Calculated properties

gas-phase fragmentation of SiClI⁺ to Cl⁺ and neutral SiI / ωB97M-V//ωB97X-D3(BJ) (remark: not checked against measurements) / dissociation energy at 0 K 8.26 eV
gas-phase dissociation n-C3F7OCF=CF2⁺ → CF3CF2CFOCFCF2 + F⁺, parent molecule: perfluoro(propyl vinyl ether) / ωB97M-V//ωB97X-D3(BJ) (remark: not checked against measurements) / dissociation energy at 0 K 13.24 eV
the gas-phase dissociation n-C3F7I⁻ → CF3CFCF2I + F⁻, parent molecule: heptafluoro-1-iodopropane / ωB97M-V//ωB97X-D3(BJ) (remark: not checked against measurements) / dissociation energy at 0 K 3.04 eV
the gas-phase dissociation Al(OiPr)⁺ → Al + OiPr⁺ (rearranged) / ωB97M-V//ωB97X-D3(BJ) (remark: not checked against measurements) / dissociation energy at 0 K 2.04 eV
gas-phase dissociation NMe2Pr⁺ → (CH3)2NCH2CH2⁺ (rearranged) + CH3, parent molecule: N,N-dimethylpropylamine / ωB97M-V//ωB97X-D3(BJ) (remark: not checked against measurements) / dissociation energy at 0 K 0.90 eV
the gas-phase dissociation AlHEt2⁺ → AlEt2⁺ + H / ωB97M-V//ωB97X-D3(BJ) (remark: not checked against measurements) / dissociation energy at 0 K 1.06 eV
loss of Br⁻ from gaseous MgBr$_2$⁻ to give MgBr / ωB97M-V//ωB97X-D3(BJ) (remark: not checked against measurements) / dissociation energy at 0 K 1.93 eV
gas-phase dissociation CoCp(CO)(PH3)⁺ → CoCp(CO) + PH3⁺ / ωB97M-V//ωB97X-D3(BJ) (remark: not checked against measurements; the double hybrid and the other functionals disagree) / dissociation energy at 0 K 4.43 eV
gas-phase dissociation AlH(NHMe)⁻ → AlH⁻ + NHMe / ωB97M-V//ωB97X-D3(BJ) (remark: not checked against measurements) / dissociation energy at 0 K 3.61 eV
the gas-phase dissociation Hthd⁺ → (CH3)3CCCHC(O)C(CH3)3⁺ + OH, parent molecule: 2,2,6,6-tetramethyl-3,5-heptanedione (enol) / ωB97M-V//ωB97X-D3(BJ) (remark: not checked against measurements) / dissociation energy at 0 K 3.72 eV
rearranged NiOBr⁺ → NiBr⁺ + O (gas phase) / ωB97M-V//ωB97X-D3(BJ) (remark: not checked against measurements; unsure, as CCSD(T) disagrees; a ground state's spin is unsure) / dissociation energy at 0 K 2.33 eV
unimolecular decomposition of the free ZrCl$_2$(NH$_2$)$_2$ cation to Cl + ZrCl(NH$_2$)$_2$⁺ / ωB97M-V//ωB97X-D3(BJ) (remark: not checked against measurements) / dissociation energy at 0 K 2.34 eV
gas-phase dissociation SnEtCl2⁺ → SnEtCl⁺ + Cl / ωB97M-V//ωB97X-D3(BJ) (remark: not checked against measurements) / dissociation energy at 0 K 3.08 eV
gas-phase dissociation TaF4(SMe)⁺ → TaF4 + SMe⁺ / ωB97M-V//ωB97X-D3(BJ) (remark: not checked against measurements) / dissociation energy at 0 K 3.13 eV
gas-phase dissociation PdCp(OH)⁺ → PdCp⁺ + OH / ωB97M-V//ωB97X-D3(BJ) (remark: not checked against measurements) / dissociation energy at 0 K 2.05 eV
unimolecular decomposition of the free AsOF$_3$ cation to F + AsOF$_2$⁺ / ωB97M-V//ωB97X-D3(BJ) (remark: not checked against measurements) / dissociation energy at 0 K 3.19 eV